First-principles data

LC-ωPBE-D3(BJ)/SMD//B3LYP-D4 run on the aqueous cleavage of the Si-N bond of Si(OH)3-N(SiH3)2 (a cluster model of silicon nitride) by H2O2 (keeping its O-O bond), 3 further explicit waters, etchant at 1 mol/L, associative path (remark: this method missed its lab check; in ωB97M-V/SMD it lies below a neighboring minimum, so is no barrier from that side) finished: G(TS1) − G(separated reactants) for Si–O bond formation with H transfer at 25 °C = 75.1 kJ mol⁻¹
DFT-r2SCAN run on C on Ga's site with added H near the interface of Si3N4 on the polar faces of GaN, 5.7 Å deep in GaN, interface 1, Ga-face (0001) GaN/Si3N4 (remark: one site in one model; the passivant doesn't stay bonded at the defect; not checked against measurements) finished: H dissociation energy to an interstitial site 4.9 Å into GaN, E_F at E_V of GaN (positive if bound) = 1.13 eV, E_bind(H) w.r.t. H_i 4.9 Å into GaN, positive if bound, E_F = E_midgap of GaN = 1.13 eV
ωB97M-V/SMD//B3LYP-D4 with no outer waters run on the aqueous conversion of [Ce(C8H4O4)(H2O)8]⁺ (tricapped trigonal prismatic, doublet, ligand bound by 1 carboxyl O) to [Ce(C8H4O4)(H2O)6]⁺ (square antiprismatic, doublet, ligand bound by 2 carboxyl O), balanced by liquid water; ligand, in any protonation state: phthalate (remark: not checked against measurements) finished: standard Gibbs free energy change at 25 °C = -14.8 kJ mol⁻¹
DFT-HSE06 run on Si dangling bond (backed by two O and one Si) with added S near the interface of SiO2 on Si(001) (model 2), 0.9 Å into the a-SiO2 from interface 1 (remark: one site in one model; the defect moves or rebonds away from this site; the site was built around H, so may be tight; a lower structure may be missing; the passivant also bonds to other atoms; includes a wider rearrangement of the stack; not checked against measurements) finished: dissociation energy to release a free S atom with the Fermi level at midgap of Si (positive if bound) = 2.85 eV, binding energy relative to an isolated S atom with the Fermi level at the Si conduction band minimum (positive = bound) = 3.97 eV
HISS run on cubic Y2O3 (Ia-3), N on O's site, net spin 1 μB at charge 0 and 0 μB at charge -1 (remark: the host also self-traps holes; such values missed their lab check) finished: full width at half maximum of the emission band at 0 K for hole capture at charge -1 = 0.55 eV
LAK ΔSCF on r2SCAN geometries run on amorphous oxide with a metal composition of In:Ga:Zn = 1:3:6, O atom (neighbours Ga at 1.82 Å (which has 4 O), Ga at 1.84 Å (4 O), Zn at 1.97 Å (4 O)), undefected host, quenched structure no. 6 (remark: not checked against measurements; a learned potential made the glass) finished: O 1s core-level shift (CLS) from the mean O binding energy in the pristine film = 0.71 eV
DFT-PBEsol run on rock-salt magnesium oxide, interstitial antimony atom, in the lowest-lying minimum on its diffusion path (remark: not checked against measurements) finished: relaxation volume in charge state -1 with the Fermi level at the valence band maximum = 52.7 Å3, relaxation volume ΔV_rel of the -1 charge state, Fermi energy at the conduction band edge = 43.0 Å3
r2SCAN on HSE06 geometries run on monoclinic HfO2 (P21/c), Mg on Hf's site next to Ti on Hf's site, charge -1, spin 1/2, about C1 symmetry, nucleus: O with 2 Hf at 2.01 to 2.02 Å and 1 Mg at 2.09 Å, 2.7 Å from the atom with the most spin (remark: this charge is never the stable one; in a test radical the isotropic part was over 25% off the all-electron value) finished: isotropic hyperfine parameter a for ¹⁷O = -12.3 MHz, A_dip(¹⁷O) (A∥ = A_iso + 2A_dip) = -11.9 MHz
r2SCAN+rVV10 run on rutile TiO2 with 1 In for Ti and 1 P for Ti in 16 formula units, lowest arrangement found, stress-free, space group Cm, the ideal rutile cell's axes a ≤ b (remark: not checked against measurements) finished: cell parameter a = 4.594 Å, b-axis length = 4.594 Å, length of lattice vector c = 2.952 Å, V_f.u. = 31.14 Å3, largest departure of a unit-cell angle from 90° = 0.9 degrees
r2SCAN ΔSCF on r2SCAN+rVV10 geometries run on clean Ge(100)-p(2×2) surface with asymmetric dimers, C atom (bonded to 2 H, C and Ga; C-C 1.53 Å, C-Ga 1.98 Å; one of 2 alike) of intact adsorbed GaEt3, θ = 0.78 nm⁻² (remark: its lab check passed, but had no case like this; at best metastable, as a reacted form is lower) finished: binding energy E_b of the carbon 1s level with respect to the vacuum level of the surface without adsorbates (calibrated to one measured line) = 288.09 eV
binary-encounter-Bethe (BEB) theory on G0W0 levels//ωB97X-D3(BJ) run on gaseous W(CF3)Cl5, name: pentachloro(trifluoromethyl)tungsten (remark: not checked against measurements) finished: electron-impact total ionization cross section (TICS) at 12 eV = 0.261 Å², electron-impact total ionization cross section (TICS) at 15 eV = 2.67 Å², electron-impact total ionization cross section (TICS) at 20 eV = 8.30 Å², electron-impact total ionization cross section (TICS) at 30 eV = 16.6 Å², electron-impact total ionization cross section (TICS) at 50 eV = 23.8 Å², electron-impact total ionization cross section (TICS) at 70 eV = 25.7 Å²
r2SCAN+rVV10 run on Br-adsorbed Rh(100) (θ = 0.9 Br/nm², initially adsorbate-free surface), reaction HBr(g) → Br(surface) + 1/2 H2(g), A = 1.15 nm² per surface cell (remark: this method missed its lab check; its electronic state is in doubt) finished: ΔE_r averaged over coverage from 0 to this value = -2.29 eV
r2SCAN-D4/SMD//B3LYP-D4 run on aqueous Si(OH)3-CH2Si(OH)3 + H2O reaction (Si–C cleavage, cluster model of SiC or SiCO), alternative direct route with no adduct rather than the lowest route found, in neat water with 3 additional explicit waters (remark: this method missed its lab check) finished: Gibbs energy of activation at 25 °C taken as the largest increase from the reactants or any preceding minimum = 166.1 kJ mol⁻¹
DD-PBE0 on HSE06 geometries run on wurtzite gallium nitride, iron substitutional on gallium adjacent to a zinc substitutional on gallium, charge -1, spin 5/2, about Cs symmetry, nucleus: Ga with 4 N at 1.94 to 1.95 Å, 3.19 Å from the atom with the most spin (remark: the isotropic part lacks core polarization) finished: isotropic hf interaction constant a of ⁶⁹Ga = 6.76 MHz, ⁶⁹Ga anisotropic hyperfine parameter b (A∥ = a + 2b) = 0.93 MHz
DFT-r2SCAN run on 4H-silicon carbide, magnesium substitutional on silicon adjacent to an interstitial fluorine atom, 4H polytype, charge +1, C1 but nearly Cs symmetry, local vibrational mode: the 2nd highest of 5, mostly of atoms other than the defect's F and Mg, in a phonon gap (remark: the ground state's spin is unsure) finished: fraction of the mode's kinetic energy on a C atom 2.23 Å from the defect's Mg atom = 0.33, fraction of the mode's kinetic energy on a C atom 2.02 Å from the defect's Mg atom = 0.29, fraction of the mode's kinetic energy on a Si atom 2.54 Å from the defect's Mg atom = 0.09, mode kinetic energy fraction on the defect Mg = 0.04
RPBE on rescaled r2SCAN geometries run on pentatitanium trisilicide (#193), helium trapped by the titanium vacancy, minimum-energy site among the crystallographically distinct Ti positions (remark: not checked against measurements) finished: log10 of the vacancy concentration per host atom required to trap 50% of the He at 100 °C = -13.1, log10 of the vacancy concentration per host atom required to trap 50% of the He at 400 °C = -7.6, log10 of the vacancy concentration per host atom required to trap 50% of the He at 800 °C = -5.1
rev-vdW-DF2 on r2SCAN+rVV10 geometries run on OSG (SiCOH) with a Si-CH2-Si to Si-O-Si ratio of 1:3 (Si32C16O48H32 cell), reaction Si-C + CH3OH → Si-OCH3 + H-C of one molecule with one Si-C bond, site selected as typical, Si–C distance 1.88 Å, first shell of 2 O and 2 C for the attacked Si, 2 H and 2 Si for the leaving C, Si–C–neighbor angles 107°, 108°, 118° (remark: barely checked against measurements; the glass is a bond-switching model; probably about 0.2 eV too low, to judge by coupled cluster on molecules) finished: transition-state energy relative to the gas-phase molecule and pristine glass = 1.83 eV, activation energy relative to the molecule's lowest-energy state next to the bond = 2.39 eV
PBE0-D3(BJ)//ωB97X-D3(BJ) run on gas-phase silylation Mo(CH2CHCH2)Cp(CO)2 + Si2Cl6 → Mo(SiCl3)Cp(CO)2 + SiCl3CH2CHCH2 (remark: not checked against measurements) finished: ΔH‡(298 K) relative to separated reactants on the singlet surface = 170.5 kJ mol⁻¹
PW6B95-D3(BJ)//ωB97X-D3(BJ) run on the product complex of the gas-phase protolysis Rh(CH2CHCH2)(CO)2 + CH3SH → Rh(CH3S)(CO)2 + CH3CHCH2, singlet (remark: not checked against measurements) finished: relative enthalpy at 298 K (vs. separated reactants) = -54.7 kJ mol⁻¹
one-shot HSE06 on r2SCAN+rVV10 orbitals and geometries run on free-standing (11-20) film of hexagonal La2O3, space group P-3m1, 8 cation layers thick, orientation given for a 3.9 × 3.9 × 6.1 Å bulk cell, each surface carrying 2 adsorbed H2O per 41 Å² (remark: this method missed its lab check; sensitive to the arrangement of H; the k-mesh can miss a band edge) finished: IP (bulk VBM, average of both sides) = 5.61 eV
LDA on PBEsol geometries run on amorphous W54B36N10, melt-quenched (remark: some light atoms bonded to each other; a learned potential made the glass) finished: total DOS per atom at the Fermi energy = 0.40 states/(eV atom)
rev-vdW-DF2 run on HCOOH* → COOH* + H* on Cp-precovered Ir(211) (1.6 Cp/nm²), lateral cell area: 1.82 nm² (remark: not checked against measurements) finished: reaction energy relative to isolated adsorbed species, without coadsorbate interactions = -1.12 eV
PBEsol at r2SCAN's lattice run on zircon-type hafnium silicate, oxygen-site vacancy adjacent to an interstitial hydrogen atom, charge -2, C1 symmetry, local vibrational mode: the only one finished: harmonic mode frequency ω (96-site supercell, Brillouin zone sampled at one point) = 1662 cm^-1
r2SCAN on HSE06 geometries run on monoclinic zirconia (#14), gallium substitutional on zirconium, charge +2, spin 3/2, about C1 symmetry, nucleus: O with 1 Ga at 2.17 Å and 2 Zr at 2.29 to 2.36 Å, with the most spin (remark: a lower, rearranged state exists) finished: ¹⁷O nuclear quadrupole coupling e²Qq/h = -12.5 MHz, N↑ − N↓ in the atom's Voronoi cell = 0.865 electrons
DFT-PBEsol run on hydroxylated (101) face of α-cristobalite SiO2 with 4.9 OH nm⁻² present as single silanols, band of the O-H stretch of OH bonded to Si (one mode per cell) at the reacting site after the step O-H* + RuCpEt(CO)2 → O-Ru(C5H5)(CO)2* + C2H6, A_cell = 1.6 nm² (remark: the product may have lower forms) finished: average length of the bonds undergoing the stretching vibration = 0.974 Å
HSE06 on r2SCAN geometries run on low-density a-InGaZnO4 model with ρ = 5.24 g·cm⁻³, O vacancy holding one H (charge 0; with one electron trapped on metals) (remark: not checked against measurements; a learned potential made the glass; such forms are almost never the stable ones; some sites may ionize in a larger cell; some sites aren't minima in HSE06; some sites have a separate and much higher structure than the next lower charge's) finished: second-moment width √M_2 of the whole EPR spectrum from In, Ga and H hyperfine couplings (mean value for 29 sites) = 359.3 mT, square root of the second central moment of the full In, Ga and H EPR hyperfine pattern, minimum over 29 sites = 43.1 mT, σ of the entire EPR pattern (In, Ga and H hfs), max of 29 sites = 754.6 mT, 1σ spread over 29 sites in the rms width of the full EPR spectrum due to In, Ga and H hyperfine splittings = 264.3 mT
LAK on r2SCAN geometries run on amorphous oxide with a metal composition of In:Ga:Zn = 3:2:1, O atom (bonded to 3 In and 1 Ga; 2.60 Å from the defect) at interstitial H (charge -1; as H on metal; nearest metals In at 1.8 Å, In at 1.9 Å, In at 2.7 Å, In at 3.0 Å and Zn at 3.2 Å) (remark: such values missed their lab check; a learned potential made the glass; usually not the lowest form at this charge) finished: ¹⁷O C_Q = 4.27 MHz
LAK on r2SCAN geometries run on amorphous oxide with a metal composition of In:Ga:Zn = 1:3:2, Ga atom (bonded to 4 O at 1.85 to 1.88 Å), undefected host, quenched structure no. 6 (remark: such values missed their lab check; a learned potential made the glass) finished: ⁷¹Ga quadrupolar coupling constant C_Q = -11.4 MHz
harmonic transition-state theory on r2SCAN+rVV10//rev-vdW-DF2 run on the reaction Mo((CH3)3CN)2(N(CH3)2)2* → Mo((CH3)3CN)2(CH3NCH2)(N(CH3)2)* + H* on Si-terminated tetragonal MoSi2(112) precovered with 4.8 H per nm², 1.65 nm² cell (remark: the same calculation in rev-vdW-DF2 missed its lab check on clean surfaces' barriers; the barrier may be far too high, as the path may not begin at the reactant's lowest pose; the surface itself rearranges; the layer rearranges into a higher form than its reference, and a lower one may exist; may be too fast, as any rise to the separated fragments isn't counted) finished: log10(k_f/s⁻¹) at 200 °C = 0.9, log10(k_f/s⁻¹) at 300 °C = 2.8, log10(k_f/s⁻¹) at 400 °C = 4.1, log10 of the reactive sticking coefficient at 300 °C, neglecting site blocking by the layer = 0.0
transition-state theory on RPBE//r2SCAN+rVV10 run on TiN(111), with a full layer of O in the places of the next N, and H on one O in three, reaction O-H* + WF6 → O-WF5* + HF (first ligand exchange), lateral cell area of 0.93 nm² (remark: r2SCAN+rVV10 missed its lab check on barriers) finished: lg(k/s⁻¹), adsorbed state → TS, at 300 °C = 0.5, lg(k/s⁻¹), adsorbed state → TS, at 400 °C = 2.2
DFT-r2SCAN run on La at the Mo/α-Al2O3 coincidence phase boundary, (110) plane of Mo against the Al-terminated (0001) plane of α-Al2O3, lowest-energy site, one solute atom per 0.77 nm², 11:4 surface unit cell match, twist angle 7.1°, Al2O3 strain 2.4% and -3.9% (remark: an idealized interface, with no sites tried inside the Al2O3; a lower, rearranged form isn't counted) finished: r_min(La–O) measured from the solute = 2.16 Å, r_min(La–Mo) measured from the solute = 2.85 Å, Bader charge of the lanthanum solute = 1.65 e, V_Vor(La solute) = 16.5 Å3
HSE06 + transition-state theory with r2SCAN prefactors run on O_i in a-In-Ga-Zn-O (In:Ga:Zn = 4:2:3), average over sites (remark: a learned potential made the glass; not checked against measurements; it may sooner change its charge at some sites; a lower hop is often missed) finished: log10 ν for the lowest-barrier move of the extra oxide ion, ν in s⁻¹, q = -2, at 100 °C = 4.5, log10 ν for the lowest-barrier move of the extra oxide ion, ν in s⁻¹, q = -2, at 250 °C = 6.9, log10 ν for the lowest-barrier move of the extra oxide ion, ν in s⁻¹, q = -2, at 400 °C = 8.2